Calculated properties

1. amorphous mixed oxide of indium, gallium and zinc in the atomic proportions 2:2:1, O atom (of a hydroxyl; neighbours Zn at 1.92 Å (which has 4 O), In at 2.06 Å (5 O); H at 0.991 Å; 0.99 Å from the defect) at interstitial H (charge -1; as a hydroxyl; nearest metals Zn at 2.4 Å, Ga at 2.5 Å, In at 2.5 Å, In at 3.0 Å and Ga at 3.2 Å): r²SCAN (remark: not checked against measurements; a learned potential made the glass; it may ionize in a larger cell; metals trap two of the electrons, and in HSE06 such forms are almost never as stable as charge +1; without the cell's charged background, about 0.2 eV higher per unit of positive charge; with the core hole its sign may differ) initial-state ΔBE(O 1s) vs. the O mean in the defect-free film 0.14 eV, O 1s BE shift (initial state only, same atom, defective minus pristine) 0.21 eV
2. the reaction 1/2 [RhCl(PF3)2]2(g) + SiHCl3(g) + 3/2 H2(g) → RhSi(s) + 2 PF3(g) + 4 HCl(g): optB88-vdW//rev-vdW-DF2 (remark: this method missed its lab check, putting depositions too far uphill) electronic energy change of the reaction, ΔE 2.00 eV, reaction free energy at 200 °C with each gas at 1 bar -0.34 eV, reaction free energy at 300 °C with each gas at 1 bar -0.79 eV, reaction free energy at 400 °C with each gas at 1 bar -1.23 eV
3. H-doped asymmetric (10 -6 -4 1)/(8 -6 -2 -9) grain boundary (70°) in hcp Ru, lowest-energy configuration from the search, coverage 7.94 nm⁻²: PBEsol + Landauer transport (remark: the same calculation in r2SCAN missed its lab check on pure metals' clean boundaries; the solute changed the boundary's structure; a lower structure may exist) solute-induced increase in specific grain boundary resistance 0.079 fΩ m², ASR (area-specific resistance) 0.842 fΩ m², mean electron reflection probability for incidence from the (10 -6 -4 1) grain 54.2 %, mean electron reflection probability for incidence from the (8 -6 -2 -9) grain 59.7 %, specific Landauer conductance (per unit area) 0.6763 ×10¹⁵ S/m²
4. substitutional La on the Hf site in the TiN(111)/m-HfO<sub>2</sub>(001)/TiN(111) metal–insulator–metal stack, 2.7 Å from the outermost electrode plane at interface 1, site bonded to 6 O, 6.3×10¹³ cm⁻²: LAK (remark: one site in one model) number of electrons transferred from the defect to the electrode (Bader) 0.49, lanthanum Bader charge 1.94 e
5. the gas-phase dissociative ionization e⁻ + CrS3 → CrS2 + S⁺ + 2 e⁻: B2GP-PLYP-D3(BJ)//ωB97X-D3(BJ) (remark: not checked against measurements; an electronic state is unsure) E<sub>th</sub> (thermochemical, 0 K) 14.01 eV
6. SiI<sub>3</sub>N(CH<sub>3</sub>)<sub>2</sub>_ads → SiI<sub>2</sub>N(CH<sub>3</sub>)<sub>2</sub>_ads + I_ads on silicon-terminated tetragonal WSi<sub>2</sub>(112): harmonic transition-state theory on rev-vdW-DF2 (remark: this method missed its lab check on barriers) lg(k<sub>fwd</sub>/s⁻¹) at 200 °C 11.1, lg(k<sub>fwd</sub>/s⁻¹) at 300 °C 11.4, lg(k<sub>fwd</sub>/s⁻¹) at 400 °C 11.6, log10 of the reverse rate constant in s⁻¹ at 300 °C, per site at unit coverages -3.7, log10 of the reaction probability per gas-surface collision at 300 °C 0.0
7. amorphous In-Ga-Zn oxide (In:Ga:Zn = 1:3:6), O atom (bonded to 1 In and 3 Zn; 3.40 Å from the defect) at an O vacancy (charge +2; the missing O was bonded to 2 In, 1 Ga and 1 Zn; nearest metals In at 2.0 Å, Zn at 2.2 Å, Ga at 2.3 Å, In at 2.7 Å and Zn at 3.3 Å): r²SCAN (remark: such values missed their lab check; a learned potential made the glass; includes a lasting rearrangement of the glass) C_Q(¹⁷O) -2.10 MHz, electric-field-gradient (EFG) asymmetry η 0.49
8. pristine Cu(111), reaction RuO4 → RuO3* + O* at a full inhibitor layer of 1,2,4-triazole (bound by triazole → C2H2N3* + ½ H2; 5.4 per nm²), less one molecule per cell,, lateral cell area 1.48 nm², under 10 Pa of gas: transition-state theory on optB88-vdW//r²SCAN+rVV10 (remark: not checked against measurements; an unconfirmed saddle; the inhibitors move aside, over an unknown barrier; with estimated vibrations) Arrhenius parameter E<sub>a</sub> for the rate constant from the adsorbed state at 250 °C 1.12 eV, log10 k<sub>fwd</sub> (k<sub>fwd</sub> in s⁻¹, adsorbed reactant) at 250 °C 2.4, log10 of the reverse rate constant in s⁻¹ at 250 °C 10.1, log10 of the one-way (forward) rate per site in s⁻¹ at 250 °C, with no reverse reaction 2.4
9. one Ta atom on free-standing monolayer h-BN with a six-atom hole (one ring) whose 6 rim atoms each carry one H: HSE06+rVV10 on r²SCAN+rVV10 geometries (remark: not checked against measurements; leaving the opening costs more; a lower state that displaces an atom of the sheet isn't counted) energy barrier for passing through the monolayer from its lowest-energy site 0.25 eV
10. *SiHCl<sub>3</sub> → *SiHCl<sub>2</sub> + *Cl on TaSi<sub>2</sub>(10-12) (Si-terminated): harmonic transition-state theory on r²SCAN+rVV10//rev-vdW-DF2 (remark: the same calculation in rev-vdW-DF2 missed its lab check on barriers; a lower path, on which other bonds change too, may exist) lg(k<sub>fwd</sub>/s⁻¹) at 200 °C 6.5, lg(k<sub>fwd</sub>/s⁻¹) at 300 °C 7.4, lg(k<sub>fwd</sub>/s⁻¹) at 400 °C 8.1, log10 of the reverse rate constant in s⁻¹ at 300 °C, per site at unit coverages -1.3, log10 of the reaction probability per gas-surface collision at 300 °C -5.3
11. GeSi3 (P-4m2), Mn on Si's site, an ordered alloy, on the 2g site with 2 Si + 2 Ge neighbours at a mean 2.38 Å, with the pure elements as reservoirs: rev-vdW-DF2 with HSE06 band edges (remark: not checked against measurements) defect formation energy with E<sub>F</sub> halfway between the VBM and CBM 1.99 eV, ground-state defect charge for E<sub>F</sub> − E<sub>V</sub> = E<sub>g</sub>/2 0.00 e
12. nitrogen-on-oxygen substitutional defect in InGaZnO<sub>4</sub> (amorphous, low density, 4.75 g/cm³), oxygen position formerly bound to one gallium (1.80 Å) and two zinc atoms (1.91, 2.10 Å): r²SCAN (remark: a learned potential made the glass; not checked against measurements, and a related check on crystals missed; one site in one model) E(+1/-1) - E<sub>VBM</sub> 0.75 eV